Calculated properties

Crystal & Theory & Remark & Result \\
\hline
LaCd(100) (Pm-3m)/HfO2(10-1) (P21/c) contact & r2SCAN+rVV10 with HSE06 band edges & this method failed a lab check: a barrier's change between two metals on one substrate & electron barrier 1.01 eV; hole barrier 4.65 eV \\
Pd(001) bonded to CaSnO3(001) & r2SCAN+rVV10 & - & spacing 1.59 Å \\
Ag2GeS3(110) (Cmc21)/MgTa2O6(100) (P42/mnm) heterojunction & r2SCAN+rVV10 with HSE06 band edges & - & valence offset (film less substrate) 2.77 eV; conduction offset (film less substrate) -0.0538 eV \\
InGa3N4(010) (Cm) [wurtzite (11-20)]/P(010) (Cmce) heterojunction & r2SCAN+rVV10 with HSE06 band edges & - & valence offset (film less substrate) -1.61 eV; conduction offset (film less substrate) 0.181 eV \\
BaPdS2(110) (Cmcm) on CuInSe2(101) (I-42d) & r2SCAN+rVV10 & - & work of separation 0.627 J/m²; shortest distance across 2.21 Å; interface dipole -1.50 eV \\
P-6m2 WN(10-10) on Fm-3m MgSe(100) & r2SCAN+rVV10 with HSE06 band edges & this method failed a lab check: a barrier's change between two metals on one substrate & electron barrier 2.07 eV; hole barrier 0.464 eV \\
In0.0625Al0.125Ga0.8125As0.75P0.25/GaAs0.8125P0.1875 on GaAs(001) & HSE06 + SOC & - & electron barrier from the first layer into the second -0.0491 eV; hole barrier from the first layer into the second -0.0957 eV; calculated first layer's gap 1.60 eV; calculated second layer's gap 1.46 eV \\
ZnV2O6(10-1) (C2/m)/CaF2(110) (Fm-3m) heterojunction & r2SCAN+rVV10 with HSE06 band edges & - & valence offset (film less substrate) 2.19 eV; conduction offset (film less substrate) -3.72 eV \\
Ag(111) (Fm-3m) on Ti6O(0001) (P-31c) & r2SCAN+rVV10 & - & work of separation 3.39 J/m²; shortest distance across 2.85 Å; contact potential -0.190 eV \\
PtTeSe on PtS2 & r2SCAN+rVV10 with HSE06 band edges & - & electron barrier from the lower sheet into the upper -0.243 eV \\
Ta5Si3(101) (I4/mcm) on SrAg5(0001) (P6/mmm), lattice match 2 & r2SCAN+rVV10 & - & work of separation 2.62 J/m²; shortest distance across 2.62 Å; contact potential -0.315 eV \\
TlF(100) (Pbcm) on CsPbBr3(010) (Pnma) & r2SCAN+rVV10 & - & work of separation 0.287 J/m²; shortest distance across 3.28 Å; interface dipole -0.352 eV \\